Computed values

formula  symmetry  lab value  method  result
SrTiSiO$_{5}$  C2/c  -  r2SCAN  cell volume per atom 12.2 A^3/atom
tetragonal beryllium sulfate  -  density 2.443 g/cm³ (tetragonal, 298 K)  HSE06  calculated minimum vertical gap between the valence and conduction bands 9.20 eV; D$_{calc}$ 2.42 g cm⁻³; energy relative to competing phases -208 meV per atom
BiGa(BO$_{3}$)$_{2}$  R$\bar{3}$  -  r2SCAN  calculated minimum vertical gap between the valence and conduction bands 4.89 eV
Li$_{3}$Co$_{2}$(PO$_{4}$)(P$_{2}$O$_{7}$)  P1  -  r2SCAN+U  calculated minimum vertical gap between the valence and conduction bands 3.81 eV
Cr2S3  Fddd  Cr2S3 (β, R-3): ordered moment 1.72 μB (for Cr, 4.2 K, Cr I site)  r2SCAN  maximum atomic magnetic moment μ$_{max}$ 2.74 μB; spontaneous magnetization 0.00 T; energy by which FM order is favored over the best competing order -12 meV per magnetic atom
LiCu3Ti2O6  C2/m  -  r2SCAN  magnetic moment 0.00 μB per atom
intermetallic Y$_{3}$In  Pm$\bar{3}$m  -  PBE  D$_{calc}$ 5.50 g cm⁻³; cohesion energy 4.00 eV per atom; electronic DOS g(E$_{F}$) 1.35 per eV per atom
lithium thorium phosphide (Li$_{2}$ThP$_{2}$)  P$\bar{3}$m1  -  HSE06  calculated VBM–CBM gap 1.70 eV